Calculated properties

rSCAN gives Ag2In2STe2Se (C2) (remark: doubtful: it includes the strain energy of another functional's geometry) a ΔH_mix relative to Ag2In2STe3 (C2) and Ag2In2SSe3 (C2) of 9.520 meV/atom.